DFT results

1. aqueous conversion of [Ti(NO2)(OH)3(H2O)] (distorted octahedral, singlet, ligand bound by 2 O) to [TiO(NO2)(OH)(H2O)3] (octahedral, singlet, ligand bound by 1 O), balanced by liquid water; ligand, in any protonation state: nitrite: ωB97M-V/SMD//B3LYP-D4 with no outer waters (remark: not checked against measurements) Gibbs energy change under standard-state conditions at 25 °C 25.0 kJ/mol
2. gaseous Mg(NEt2)(OH)⁻, doublet, anion of: (diethylamido)(hydroxo)magnesium: ωB97X-D3(BJ) Hirshfeld charge of the magnesium atom 0.06 e, diethylamido (NEt2) Hirshfeld group charge -0.59 e, Hirshfeld charge on the OH ligand -0.47 e, Hirshfeld atomic spin population of magnesium 0.82, Hirshfeld α − β electron population on the N(CH₂CH₃)₂ ligand 0.12, Hirshfeld spin population on the hydroxo ligand 0.06